Calculated properties

We ran r²SCAN+D3(BJ)-ATM on a sheet of InGaS2Se in Cmc21 (1 layer) and found that its cleaving energy is 0.24 J/m2.

When K2S3(1 0 0) surface in Cmc21, orthorhombic (10.8 Å slab) is calculated with HSE06, the IP is 5.29 eV.

When CdZn4Te5 in Cm, monoclinic is calculated with r2SCAN, the enthalpy of formation is -0.56 eV atom⁻¹.

We ran PBEsol on HfZr2Co in Cmc21 and found that its average volume per atom is 18.9 Å³ per atom.

When Sr-site Nb in cubic perovskite SrSiO3 (substitution level 1/7) is calculated with r2SCAN, the length of lattice vector a is 3.654 Å, the average of the 12 shortest interatomic distances from the doping site is 2.571 Å and the change in average atomic volume is -0.345 %.

When Y3CuAl5(10-10) surface in P-62m, hexagonal (18.1 Å slab) is calculated with r²SCAN+D3(BJ)-ATM, the E_vac − EF is 3.31 eV.

When Cr substituting for Bi in rhombohedral BiFeO3 in R3c (1 in 8) is calculated with optB88-vdW (remark: doubtful: it includes the strain energy of another functional's geometry), the ΔE_sub is -0.96 eV.

When LiPoSeS in F222, orthorhombic is calculated with r2SCAN, the electronic density of states near the Fermi level (within about 0.4 eV) is 0.213 states/eV per atom.